Simulation summary

PBEsol predicts that SrBa$_2$Na$_3$P$_3$ (space group Amm2) has a reciprocal of the direction-averaged inverse hole effective mass of 0.316 m_0, a Hill-averaged shear modulus G$_H$ of 25.86 GPa, a Young's modulus (Voigt–Reuss–Hill average) of 63.13 GPa, a frequency of the highest optical mode at Γ in the computed cell of 218.3 cm^-1, a ΔE$_{mix}$ vs. P$\bar{6}$2m NaSrP and P$\bar{6}$2m NaBaP of 2.364 meV atom⁻¹ and a ν$_{VRH}$ of 0.221.